First-principles data

Compound & Method & Result \\
\hline
Al3Sc in the L1_2 structure at scandium richness 0.2 & our DFT code (PBE, five facets) & percentage of exposed {100} facets 18.5 %; proportion of the predominant facets 34.9 %; average WF 4.20 eV; mean surface stress 1.57 N/m \\
RuAl (B2) structure at a richness in aluminum of 1 & PBE surface energies in the Wulff construction & percentage of exposed {100} facets 90.1 % \\
ZrN (B1) structure at a richness in nitrogen of 0.42 & PBE surface energies in the Wulff construction & percentage of exposed {100} facets 93.2 % \\
ScIr (B2) structure at a richness in iridium of 0.67 & PBE surface energies in the Wulff construction & percentage of exposed {100} facets 1.37 % \\
TaMo (B2) at Mo richness 0.5 & Quantum ESPRESSO (PBE, unrelaxed) & percentage of exposed {100} facets 7.49 %; average WF 4.59 eV \\
ScCo (B2) at Co richness 0.7 & VASP (PBEsol) & percentage of exposed {100} facets 54.2 %; average WF 3.26 eV; mean surface stress 0.957 N/m \\
TiN (B1) structure at a richness in nitrogen of 0.6 & our DFT code (PBE, five facets) & percentage of exposed {100} facets 100 %; average WF 2.87 eV; spread in work function 0 meV; mean surface stress 4.32 N/m \\
AuIn2 (C1) structure at a richness in indium of 0.3 & our DFT code (PBE, five facets) & percentage of exposed {100} facets 0.000 %; spread in work function 125 meV; mean surface stress 0.867 N/m \\
AgMg (B2) structure at a richness in magnesium of 0.27 & PBE surface energies in the Wulff construction & percentage of exposed {100} facets 13.5 %; proportion of the predominant facets 79.6 % \\
TiRu (B2) structure at a richness in ruthenium of 1 & Quantum ESPRESSO (PBE, unrelaxed) & percentage of exposed {100} facets 11.6 %; proportion of the predominant facets 82.2 %; average WF 4.53 eV \\
Pd3Y in the L1_2 structure at yttrium richness 0.75 & our DFT code (PBE, five facets) & percentage of exposed {100} facets 36.0 %; spread in work function 236 meV; mean surface stress 0.795 N/m \\
ScRh (B2) structure at a richness in rhodium of 0.9 & VASP (PBEsol) & percentage of exposed {100} facets 1.37 %; proportion of the predominant facets 83.0 %; average WF 3.91 eV \\
VRu (B2) structure at a richness in ruthenium of 1 & our DFT code (PBE, five facets) & percentage of exposed {100} facets 48.1 %; average WF 4.32 eV \\
Al3Y in the L1_2 structure at yttrium richness 0.2 & our DFT code (PBE, five facets) & percentage of exposed {100} facets 24.3 %; proportion of the predominant facets 32.0 %; average WF 3.84 eV; mean surface stress 0.859 N/m \\
PtAl2 (C1) structure at a richness in aluminum of 0.56 & our DFT code (PBE, five facets) & percentage of exposed {100} facets 4.86 %; proportion of the predominant facets 73.1 %; spread in work function 106 meV; mean surface stress -0.988 N/m \\
Al3Hf (L12) at Hf richness 0.2 & VASP (PBEsol) & percentage of exposed {100} facets 27.5 %; proportion of the predominant facets 52.8 %; average WF 4.28 eV; mean surface stress 2.89 N/m \\
ScAg (B2) at Ag richness 1 & VASP (PBEsol) & percentage of exposed {100} facets 10.6 %; spread in work function 189 meV; mean surface stress 1.17 N/m \\
ZrOs (B2) at Os richness 0.7 & VASP (PBEsol) & percentage of exposed {100} facets 25.5 %; average WF 3.28 eV; mean surface stress 2.71 N/m \\
YAu (B2) at Au richness 0.73 & our DFT code (PBE, five facets) & percentage of exposed {100} facets 1.45 %; spread in work function 173 meV; mean surface stress 1.09 N/m \\